DFT results

Task: estimate the r2SCAN result for the (100) facet of monoclinic CaGe2Zn3 [C2/m] (21.5 Å thick film).
Answer: mean distance to the nearest neighbour 2.616 Å, distance between the film's outermost nuclei 20.60 Å and shortest distance between two atoms 2.478 Å

Task: estimate the r2SCAN result for the (10-11) facet of rhombohedral IrPt [R-3m] (9.5 Å thick film).
Answer: mean distance to the nearest neighbour 2.672 Å, distance between the film's outermost nuclei 8.746 Å and shortest distance between two atoms 2.620 Å

Task: estimate the HSE06 result for the (100) facet of tetragonal BiCa4ITe2 [I4/mmm] (15.8 Å thick film).
Answer: mean distance to the nearest neighbour 3.135 Å, distance between the film's outermost nuclei 13.32 Å and shortest distance between two atoms 3.049 Å

Task: estimate the r2SCAN result for the (110) facet of tetragonal MgScY2 [P4/mmm] (12.4 Å thick film).
Answer: mean distance to the nearest neighbour 3.236 Å, distance between the film's outermost nuclei 10.19 Å and shortest distance between two atoms 3.171 Å

Task: estimate the r2SCAN result for the (010) surface of Zr2IrPtSi2 [Pmn21] (13.1 Å film).
Answer: mean distance to the nearest neighbour 2.532 Å, distance between the film's outermost nuclei 12.74 Å and shortest distance between two atoms 2.340 Å

Q: What does r2SCAN give for the (001) surface of Ti5NbAl6 [Immm] (5.9 Å film)?
A: The mean distance to the nearest neighbour is 2.781 Å, the distance between the film's outermost nuclei is 3.934 Å and the shortest distance between two atoms is 2.746 Å.

Task: estimate the rev-vdW-DF2 result for a 2D form of tetragonal MgO4Sn3 [I4mm] (1L).
Answer: mean distance to the nearest neighbour 2.151 Å, height between the outermost atoms 7.022 Å and lattice constant a 3.873 Å

Q: What does r2SCAN give for the (10-11) facet of hexagonal Si2Y (15.7 Å thick film)?
A: The mean distance to the nearest neighbour is 2.572 Å, the distance between the film's outermost nuclei is 14.26 Å and the shortest distance between two atoms is 2.348 Å.